First-principles data

Rb2Na4(O2)3 (P-6m2) by HSE06 → net magnetization 0.00 Bohr magnetons per atom
CsAlTeSe (#71) by r2SCAN → atomic volume 38.5 Å³/atom